When Co on In's site in bixbyite In2O3 in Ia-3 (S6-symmetric In site, charge +1, 1 unpaired electron, no free-carrier scattering, 1e20 defects/cm³) is calculated with PBEsol (partly with r2SCAN force constants) + T-matrix and Boltzmann transport (remark: the same calculation in r2SCAN missed its lab check on dopants that give free carriers; leaves out scattering by the defect's spin or reorientation; the change in the bonds probably reaches beyond the atoms calculated; sensitive to a small gap between the defect's levels), the lattice thermal conductivity κ_L at 300 K in the mass-only approximation for defect scattering is 12.5 W/(m K).

When randomly placed Ar atoms on Mo sites in Mo in Im-3m (3.0 per 100 lattice sites, atoms at rest, averaged over directions) is calculated with LDA + Kubo-Greenwood on PBEsol geometries, the ρ_0 is 25.0 uOhm cm and the residual resistivity per unit defect concentration is 8.3 μΩ cm per % of sites.

When a pair made of an interstitial N atom and substitutional Ti on the Hf site in monoclinic hafnium dioxide in P21/c (charge +1, atom: Ti with 1 N at 2.01 Å and 7 O at 2.04 to 2.17 Å, part of the defect) is calculated with r2SCAN ΔSCF (remark: such values missed their lab check, which had only other elements), the ΔE_B(Ti 2p) relative to Ti_Hf (q = 0) is -0.40 eV, the initial-state component of the Ti 2p XPS chemical shift, referenced to titanium substituting for hafnium in the 0 charge state is -0.24 eV and the final-state relaxation contribution to the Ti 2p BE shift (reference: Ti on the Hf sublattice at charge 0) is -0.16 eV.

We ran r2SCAN+rVV10 on interstitial H in rock-salt PbSe in Fm-3m and found that its shortest H–Se separation, defect charge +1 is 1.51 angstrom and its shortest H–Pb separation, defect charge -1 is 2.20 angstrom.

We ran r2SCAN meta-GGA on vacancy-assisted diffusion of substitutional Mn on Ti sites in TiN (titanium mononitride) (path: the lowest for long-range travel) (remark: a rival form or path lies close; not checked against measurements) and found that its migration volume ΔV_m = ∂E_m/∂P is 6.2 Å3, its lowest slope of migration energy vs. tensile biaxial strain in the (001) plane among hop orientations is -196 meV/%, its highest slope of migration energy vs. tensile biaxial strain in the (001) plane among hop orientations is -170 meV/%, its min. dE_m/dε over orientations (uniaxial stress ∥ [100], tensile ε > 0) is -80 meV/% and its (∂E_m/∂ε)_max over orientations, uniaxial stress along [100], tension positive is -59 meV/%.

We ran LAK on r2SCAN geometries on a Zn atom (bonded to 4 O; 2.77 Å from the defect) at interstitial H (charge -1; as a hydroxyl; nearest metals Zn at 2.7 Å, In at 2.7 Å, Zn at 2.8 Å, Zn at 3.1 Å and Zn at 3.1 Å) in a-In-Zn-O (cation ratio In:Zn = 1:2) (remark: such values missed their lab check; a learned potential made the glass; it may ionize in a larger cell; metals trap two of the electrons, and in HSE06 such forms are almost never as stable as charge +1; includes a lasting rearrangement of the glass) and found that its ⁶⁷Zn quadrupole coupling constant (C_Q) is -21.7 MHz.

We ran B3LYP-D4/C-PCM on the first transition state in the aqueous cleavage of the Si-N bond of Si(NH2)F2-NHSiH3 (a cluster model of silicon nitride) by H2F3⁻ (3 further explicit waters, etchant at 1 mol/L, associative path; at this point: Si-F forms and H transfer) and found that its Si–N(leaving group) distance is 1.696 angstrom, its magnitude of the imaginary wavenumber is 144 cm^-1, its d(Si–F) of the forming bond is 2.471 angstrom and its angle between the forming bond and the leaving-group bond is 82 deg.

When H interstitial near the Al2O3–Si(001) interface (0.0 Å into the amorphous Al2O3 from interface 2, the lower (001) face of Si against Al2O3, bonded to 1 Si at charge +1, bonded to 1 Si at charge -1) is calculated with HSE06 hybrid DFT (remark: one site in one model; one charge is only metastable; its rebonding leaves an atom further out short of a bond; this method missed its lab check; includes rebonding), the offset ΔQ of the potential energy minima in the configuration coordinate diagram, 0/-1 is 10.3 amu^½ Å.

We ran r2SCAN+rVV10 on the band of the antisymmetric Si-O stretch of OH bonded to Si (mixed with the bend of OH bonded to Si; one mode per cell) at the reacting site before the step O-H* + HfCl4 → O-HfCl3* + HCl on amorphous SiO2 with 4.1 OH per nm² (1.5 nm² cell) (remark: such values missed their lab check in r2SCAN+rVV10; one small patch, and a learned potential made the glass) and found that its harmonic wavenumber is 1034 cm^-1.

When a cell of 16 CaO formula units in the NaCl structure with 1 Be substituting for Ca (fully relaxed, space group R3m) is calculated with GGA-PBEsol (remark: not checked against measurements), the lowest optical phonon frequency at q = 0 (32-atom cell, no non-analytic correction) is 144 cm^-1 and the frequency of the highest zone-center optical mode (32 atoms per cell, no LO/TO splitting) is 744 cm^-1.

We ran HSE06 on r2SCAN geometries on an O atom (bonded to 2 In and 2 Zn; 3.13 Å from the defect) at interstitial H (charge -1; as a hydroxyl; nearest metals In at 2.5 Å, In at 2.7 Å, In at 2.8 Å, In at 2.8 Å and In at 3.1 Å) in a-In-Zn-O (cation ratio In:Zn = 1:1) (remark: such values missed their lab check; a learned potential made the glass; it may ionize in a larger cell; metals trap two of the electrons, and in HSE06 such forms are almost never as stable as charge +1) and found that its ¹⁷O quadrupole coupling C_Q (eQV_zz/h) is 2.25 MHz.

When the ligand transfer F* + GeCl4 → Cl* + GeFCl3, which hands Cl to the added Al atom (originally bonded to 5 F) on α-AlF3 (01-12) surface with one additional AlF3 unit on it (1.92 nm² surface cell) is calculated with ωB97M-V//r2SCAN+rVV10 (remark: r2SCAN+rVV10 missed its lab check on barriers; a higher saddle may lie on the way; a lower path may exist; the barrier may be largely the molecule's release from another site; the product has a lower form), the overall barrier height with desorption, max(E_j − E_i) for state j after state i is 1.47 eV.

We ran rev-vdW-DF2 on Ru(cymene)(chd)* → Ru(cyclo[C(CH(CH2)(CH3))CHCHC(CH3)CHCH])(chd)* + H* on Ru(10-15) with 5.9 CO/nm² preadsorbed (1.69 nm² cell, chd: 1,3-cyclohexadiene, cymene: p-cymene) (remark: this method missed its lab check on clean surfaces' barriers; any barrier to entering the layer is left out) and found that its apparent activation energy relative to the gas-phase reactant is -3.51 eV.

We ran r2SCAN with a full core hole on an O atom (of a hydroxyl; neighbours Ga at 1.84 Å (which has 4 O), Ga at 1.89 Å (5 O); H at 1.027 Å; 1.03 Å from the defect) at interstitial H (charge +1; as a hydroxyl; nearest metals Ga at 2.3 Å, Ga at 2.5 Å, In at 2.8 Å, Ga at 2.8 Å and In at 3.3 Å) in a-In-Ga-O (cation ratio In:Ga = 1:5) (smeared by 1 eV, energy axis anchored to the peak position measured for ZnO) (remark: such values missed their lab check; a learned potential made the glass; includes a lasting rearrangement of the glass) and found that its O K-edge absorption threshold (taken at a cross-section of 0.25 Mb) is 533.40 eV, its E_centroid (O K-edge XAS, 528–548 eV) is 539.95 eV, its photon energy of the 1st of 2 absorption maxima at the oxygen K edge is 535.8 eV and its position of the 2nd of 2 oxygen K-edge absorption peaks is 539.8 eV.

When the homogeneous gas reaction in which RhCl(PF3)2 and SiH(CH3)3 swap ligands to yield RhH(PF3)2 and SiCl(CH3)3 is calculated with PBE0-D3(BJ) on a saddle from the learned potential OrbMol-v2 (remark: not checked against measurements; DFT didn't confirm this saddle), the ΔE_el(separated reactants → TS) for step 1 of 2 on the singlet potential energy surface is -105.5 kJ mol⁻¹.

When the reaction Bi(CH3)3(g) → Bi(CH3)2* + CH3* (dissociative adsorption) at the two atoms of one dimer (bare As and bare As) on β phase of the clean GaAs(001)-c(4×4) surface (site: central dimer of a block, cell area: 1.28 nm²) is calculated with HSE06-D3(BJ)//r2SCAN+rVV10 (remark: not checked against measurements), the precursor-state adsorption energy before reaction (negative = bound) is -0.65 eV and the E(product) − E(separated reactants) is -1.23 eV.

When the reaction La(Me2amd)* + Cl* + H(Me2amd)(g) → La(Me2amd)2* + HCl(g) (Me2amd = N,N'-dimethylacetamidinate) at a top La atom (originally bonded to 8 Cl) on (10-10) LaCl3 surface (1.96 nm² surface cell) is calculated with r2SCAN+rVV10 (remark: not checked against measurements), the ligand-uptake reaction energy is 0.53 eV.

We ran rev-vdW-DF2 on the reaction Rh(hfac)(CO)2* → Rh(CO)2* + hfac* on Rh(211) precovered with 11.2 B per nm² (1.78 nm² cell, hfac: hexafluoroacetylacetonate) (remark: this method missed its lab check on clean surfaces' barriers; the surface itself rearranges; DFT didn't follow the whole path) and found that its activation barrier relative to the adsorbed reactant is 0.79 eV and its apparent activation energy relative to the gas-phase reactant is -2.48 eV.

When a Si atom (bonded to 1 H at 1.51 Å, 1 O at 1.68 Å and 2 Si at 2.32 to 2.35 Å; bonded to the added H; 0.3 Å into the Si from the interface) at interstitial H (charge -1; 1.1 Å into the amorphous SiO2 from the interface) in a stack of (110)Si/SiO2 structure is calculated with HSE06 hybrid DFT (remark: one small model of the interface), the ground-state IAO charge of Si is 0.52 e.

When an intermediate of the gas-phase ligand exchange Ta((CH3)3CN)(N(CH3)2)3 + SiH2Cl2 → TaH((CH3)3CN)(N(CH3)2)2 + SiHCl2N(CH3)2 (singlet, with both the old and the new bonds, off the path) is calculated with ωB97X-D3(BJ), the entropy relative to the separated reactants at 298 K and 1 bar is -207.2 J/(mol K), the bond length d_Ta–Si of the additional bond between the two reacting species is 2.91 angstrom, the Mayer bond index of the additional Ta–Si bond joining the two reactants is 0.21, the bond length d_Ta–Cl of the additional bond between the two reacting species is 2.98 angstrom, the Mayer bond index of the additional Ta–Cl bond joining the two reactants is 0.23 and the Σq_Hirshfeld (atoms of reactant 1) is 0.11 e.

We ran r2SCAN ΔSCF on r2SCAN+rVV10 geometries on an N atom (in C10H24N3W; bonded to C and W) of reacted W(NtBu)2(NMe2)2 (split into C10H24N3W (on Al and N) and C2H6N (on Al)) on clean AlN(10-10) surface (adsorbate coverage of 0.59 per nm²) (remark: not checked against measurements; other products may be lower) and found that its core-level N 1s binding-energy shift (relative to N bonded to C and W in gaseous W(NtBu)2(NMe2)2) is 0.95 eV, its initial-state part of the N 1s shift (relative to N bonded to C and W in gaseous W(NtBu)2(NMe2)2) is 2.04 eV and its final-state (screening) part of the N 1s shift (relative to N bonded to C and W in gaseous W(NtBu)2(NMe2)2) is -1.09 eV.

We ran HISS on P on N's site next to Sc on Ga's site in wurtzite GaN in P63mc (net spin 1 μB at charge +1 and 0 μB at charge 0) (remark: the pair isn't bound at some charges) and found that its generalized coordinate change ΔQ, charge states +1/0 is 1.69 amu^½ Å and its maximum atomic displacement between charge states +1 and 0 is 0.10 angstrom.

When a single iron atom on the (100) face of silver is calculated with GGA-PBEsol (remark: the same calculation in r2SCAN+rVV10 missed its lab check on metal adatoms), the E_ads (vs. isolated atom, negative = bound) is -3.004 eV.

We ran r2SCAN meta-GGA on B on In's site next to interstitial H in zinc-blende InP in F-43m (charge +1, C3v symmetry, local vibrational mode: the 6th highest of 10, mostly of atoms other than the defect's H and B, in a phonon gap) and found that its kinetic energy fraction of the mode localised on the largest contributor of the 3 P neighbours at 1.97 Å from the defect B is 0.28, its kinetic energy fraction of the mode localized on the 2nd largest contributor of the 3 P neighbors at 1.97 Å from the defect B is 0.28 and its 3rd highest kinetic energy distribution (KED) fraction among the 3 phosphorus atoms 1.97 Å from the defect's boron is 0.28.